{"formula": "cubic Ti6PdBi", "sg": "Pm-3", "case": "neutral Bi vacancy (V_{Bi}), supercell size: 32 atoms, reference: pure elements", "xc": "r2SCAN+SOC", "remark": "doubtful: it includes the strain energy of another functional's geometry", "E_f [eV]": 3.46}